First-principles data

Formula & Method & Remark & Shortest bond from adsorbate Nb to surface Si [Å] & Shortest bond from adsorbate Nb to surface Nb [Å] & Shortest bond from adsorbate O to surface Si [Å] & Shortest bond from adsorbate O to surface Nb [Å] & Longest Nb-O bond length within the adsorbate [Å] & Longest C-O bond length within the adsorbate [Å] \\
\hline
Nb(CH$_{3}$O)$_{4}$ adsorbed on the Si-terminated NbSi$_{2}$(10-12) surface & rev-vdW-DF2 & some starts fell apart, so it may be short-lived & 2.61 & 3.03 & 1.72 & 2.14 & 2.48 & 1.44 \\